Formula	Case	Theory	Remark	Precursor-state adsorption energy before reaction (negative = bound) [eV]	Reaction energy from separated reactants to product [eV]
H-covered Si(001)-(2×1) with rebonded SB step edges, apart from the reacting sites	reaction AsH3(g) → AsH2* + H* (dissociative adsorption; AsH2 goes to the Si atom and H to the Ge atom) at two neighbouring rebonded atoms at a step's foot (bare Si and bare Ge), 4.73 nm² surface cell	r²SCAN+rVV10	not checked against measurements	-0.87	-2.41